Ta2Mo4C3N3 [P3m1]; r2SCAN meta-GGA; formation energy -0.45 eV/atom
Sn3PbCl8 [Cm]; DFT (PBEsol); formation energy -1.09 eV/atom
NaAlAsH [P63mc]; WC; formation energy -0.46 eV/atom
Sb4Se3 [R-3m]; MACE-MPA-0+D3(BJ) (machine-learned potential); formation energy -0.22 eV/atom
NbSiBi [P4/nmm]; PET-MAD-S 1.6 (machine-learned potential); formation energy -0.20 eV/atom
Pd2GaSi [P4/mmm]; PET-OMat-S (machine-learned potential); formation energy -0.44 eV/atom
GaAl3P3As [Pm]; r²SCAN+SOC; formation energy -0.65 eV/atom
Cu2CdSiSe4 [I-42m]; HSE06 hybrid DFT; formation energy -0.53 eV/atom
ordered Ta0.5Nb0.5CoSi0.75Ge0.25 [I-42m]; WC (remark: doubtful: it includes the strain energy of another functional's geometry); formation energy -0.66 eV/atom
Mg7In [P-6m2]; DFT (PBEsol); formation energy -0.04 eV/atom
TaGe [I41/amd]; MS2 (remark: doubtful: it includes the strain energy of another functional's geometry); formation energy -0.04 eV/atom
BaPtF [R-3m]; DFT-LDA (remark: doubtful: it includes the strain energy of another functional's geometry); formation energy -2.28 eV/atom